Computed values

compound, space group, system, theory, remark, result
SiHCl3* → SiHCl2* + Cl* on Ni/Si-terminated NiSi(111) with 8.6 preadsorbed CO per nm², -, 1.16 nm² cell, harmonic transition-state theory on optB88-vdW//rev-vdW-DF2, "the same calculation in rev-vdW-DF2 missed its lab check on clean surfaces' barriers; the barrier may be too high, as the path starts above the reactants' lowest state; the surface itself rearranges; the layer rearranges into a higher form than its reference, and a lower one may exist; further bonds break past the saddle", "log10(reaction probability per collision from the gas) at 300 °C, site blocking by the layer ignored -20.2"
3C-SiC, F-43m, "Ca on C's site, charge +2, Ca relaxed off the site", HSE06 (partly with r²SCAN force constants) + T-matrix, "not checked against measurements; the defect's scattering is probably a little low; a charged defect's resonance can depend on the cell's size; from a small supercell, whose images affect the defect strongly", lowest phonon scattering resonance frequency (sharp or broad) from phase-shift analysis 3.7 THz
ZnInGaO4, R3m, "vacancy on the O sublattice, ordered model, (1 Ga + 3 In)-coordinated O site, charge +2", r²SCAN + T-matrix, "not checked against measurements; the defect's scattering is probably a little low; a charged defect's resonance can depend on the cell's size; the real, disordered material conducts heat much less well; a lower structure may have been missed; this charge state may not be the stable one", lowest phonon scattering resonance frequency (sharp or broad) from phase-shift analysis 2.4 THz
amorphous In-Ga-Zn oxide (In:Ga:Zn = 10:1:1), -, "In atom (bonded to 5 O; 2.82 Å from the defect) at an O vacancy (charge 0; the missing O was bonded to 3 In and 1 Ga; nearest metals Ga at 1.5 Å, In at 2.2 Å, In at 2.2 Å, In at 2.8 Å and In at 3.6 Å)", HSE06 on r²SCAN geometries, "such values missed their lab check, which had only other elements; a learned potential made the glass; the structure isn't a minimum in HSE06; includes a lasting rearrangement of the glass; the sign means little, as η is near 1", ¹¹⁵In quadrupolar coupling constant C_Q 210 MHz
Sb on Ta's site in amorphous TaC, -, mean over sites, RPBE on r²SCAN geometries, not checked against measurements; a learned potential made the glass; sites were chosen for an easy hop of the host's atom, binding energy to a neighboring Ta vacancy (positive = attractive) 0.69 eV
Ga-Zn-O in the amorphous phase (Ga:Zn at. ratio 1:1), -, "Ga atom (neighbours O at 1.93, 1.94, 1.99 and 2.11 Å; H at 1.55 Å; nearest metal Ga at 2.83 Å; 1.55 Å from the defect) at interstitial H (charge -1; as H on metal; nearest metals Ga at 1.5 Å, Zn at 2.1 Å, Ga at 2.7 Å, Zn at 2.9 Å and Ga at 3.1 Å)", r2SCAN, "not checked against measurements; a learned potential made the glass; usually not the lowest form at this charge; without the cell's charged background, about 0.2 eV higher per unit of positive charge; with the core hole its sign may differ", "initial-state contribution to the Ga 1s binding energy shift from the average over Ga atoms in the defect-free film -0.23 eV; ΔEB(Ga 1s, initial state) with respect to the same site in the defect-free cell -0.56 eV"
KTaO3 perovskite, -, "(110) film at 0% biaxial strain, space group Pm-3m", PBEsol, not checked against measurements, "strain energy referenced to the fully relaxed, stress-free cell 0.0 meV per formula unit; mean of the two in-plane principal stresses (tension taken as positive) 0.0 GPa"
"Zn-doped AlSb (F-43m, 5.4×10²⁰ cm⁻³, 3.12% of Al sites substituted)", -, "periodic array of neutral dopants, at the undoped r2SCAN+rVV10 lattice, no spin-orbit coupling", r2SCAN, not checked against measurements, "host-core-aligned shift of the valence band maximum (VBM) with doping 0.088 eV; unfolded spectral weight of the valence band maximum 96 %; zinc character of the valence band edge 1.6 %; ΔE_CBM (doped minus undoped, host cores aligned) 0.052 eV; spectral weight retained by the conduction band edge 99 %; zinc character of the conduction band edge 0.8 %"